Calculated properties

compound & symmetry & case & theory & remark & result \\
\hline
ZnGa$_4$As$_4$S & R3m, No. 160 & - & r2SCAN+D3(BJ)-ATM & - & hole effective mass m$_h$* harmonically averaged over directions 0.171 m0 \\
TeSePtS6 & Cm & - & AK13 & - & hole effective mass m$_h$* harmonically averaged over directions 1.202 m0 \\
PbCrO$_4$ (lead chromate) & I4$_1$/a, No. 88 & - & r2SCAN & - & hole effective mass m$_h$* harmonically averaged over directions 0.994 m0 \\
CsRbCuAuCl6 & I-4m2 & - & PBEsol & doubtful: the gap is so narrow that the bands may be inverted & hole effective mass m$_h$* harmonically averaged over directions 0.253 m0 \\
Rb$_2$CaZn$_2$S$_4$ & C2/m, No. 12 & - & TASK & doubtful & hole effective mass m$_h$* harmonically averaged over directions 1.163 m0 \\
Ca2 O6 Pd1 Pt1 & P312, #149 & - & r2SCAN & doubtful & hole effective mass m$_h$* harmonically averaged over directions 2.853 m0 \\
ZrSe$_2$ (zirconium diselenide) & P6$_3$mc, No. 186 & sheet, thickness 1 layer & LDA (VWN) & - & hole effective mass m$_h$* harmonically averaged over directions 0.165 m0 \\
MgCd$_2$ZnS$_3$Te & Pm, No. 6 & - & HLE17 & - & hole effective mass m$_h$* harmonically averaged over directions 0.464 m0 \\
KRbSn2O3 & R-3m & - & HSE06 & - & hole effective mass m$_h$* harmonically averaged over directions 0.245 m0 \\
Mg2Zn3SSe4 & R3m & - & PBEsol & - & hole effective mass m$_h$* harmonically averaged over directions 0.355 m0; arithmetic mean of the Voigt and Reuss shear moduli 21.27 GPa; VRH Young's modulus 56.92 GPa; elastic stiffness coefficient c$_{11}$ 93.48 GPa; elastic stiffness coefficient c$_{12}$ 41.93 GPa \\
In$_2$Al$_3$P$_5$ & C2, No. 5 & - & r2SCAN & - & hole effective mass m$_h$* harmonically averaged over directions 0.312 m0; arithmetic mean of the Voigt and Reuss shear moduli 44.12 GPa; VRH Young's modulus 112.1 GPa; Poisson's ratio from the Hill-averaged bulk and shear moduli 0.270; estimated Vickers hardness (empirical correlation) 6.663 GPa \\
Rb$_2$SrSn$_2$Se$_4$ & C2/m, No. 12 & - & r2SCAN+D3(BJ)-ATM & doubtful & hole effective mass m$_h$* harmonically averaged over directions 0.605 m0 \\
HfNiSi & R$\bar{3}$m, No. 166 & - & r2SCAN & doubtful: the gap is so narrow that the bands may be inverted & hole effective mass m$_h$* harmonically averaged over directions 0.987 m0 \\
rhombohedral bismuth(III) telluride & - & sheet, 3-layer stack & rev-vdW-DF2 & - & hole effective mass m$_h$* harmonically averaged over directions 1.140 m0 \\
Be$_4$SeO$_7$ & R3, No. 146 & - & PBEsol & doubtful & hole effective mass m$_h$* harmonically averaged over directions 2.224 m0 \\
MgSn$_2$Pb$_2$Se$_5$ & Cm, No. 8 & - & r2SCAN & - & hole effective mass m$_h$* harmonically averaged over directions 0.177 m0; alloy formation enthalpy from the C2/m parent compounds MgPb$_4$Se$_5$ and MgSn$_4$Se$_5$ 0.259 meV per atom \\
S1 Se1 Te1 Zn3 & Cc, #9 & - & r2SCAN & - & hole effective mass m$_h$* harmonically averaged over directions 0.335 m0; alloy formation enthalpy from the Cc parent compounds Zn$_3$SSe$_2$ and Zn$_3$STe$_2$ 9.033 meV per atom \\
MgI2 & R-3m & sheet, 1 layer & rVV10 & - & hole effective mass m$_h$* harmonically averaged over directions 0.594 m0 \\
MgZn$_2$P$_2$ & P$\bar{3}$m1, No. 164 & - & PBEsol & - & hole effective mass m$_h$* harmonically averaged over directions 0.282 m0; arithmetic mean of the Voigt and Reuss shear moduli 42.88 GPa; VRH Young's modulus 109.2 GPa; elastic stiffness coefficient c$_{11}$ 160.1 GPa; elastic stiffness coefficient c$_{12}$ 57.75 GPa \\
Sr$_4$TaSbN$_2$O$_6$ & Amm2, No. 38 & - & LDA & doubtful & hole effective mass m$_h$* harmonically averaged over directions 0.928 m0 \\
ScSe$_2$ & P$\bar{1}$, No. 2 & sheet, 2-layer stack & r2SCAN+D3(BJ) & - & hole effective mass m$_h$* harmonically averaged over directions 1.251 m0 \\
GaSF & Pnnm, No. 58 & sheet, 4-layer stack & rVV10 & - & hole effective mass m$_h$* harmonically averaged over directions 6.981 m0 \\
TlAsTe$_2$ & R3m, No. 160 & - & r2SCAN & doubtful & hole effective mass m$_h$* harmonically averaged over directions 0.678 m0 \\
CsH2I & Pmmn & - & PBEsol+D3(BJ) & doubtful & hole effective mass m$_h$* harmonically averaged over directions 1.290 m0 \\